Computed values

GaAlAs2 [P3m1] | PBEsol+D3(BJ) | atomic volume 22.4 Å^3/atom
rock-salt LaO [Fm-3m], +3% biaxial strain in the (001) plane | rVV10 | atomic volume 18.4 Å^3/atom
monoclinic Ag2ZnSiS4 [#7], uniaxial strain ∥ [001]: -3% | r²SCAN | atomic volume 20.7 Å^3/atom
triclinic TlHSe [#2] | LDA (remark: doubtful: it relaxed to a cell whose proportions differ from the given one's by over 8%) | atomic volume 23.3 Å^3/atom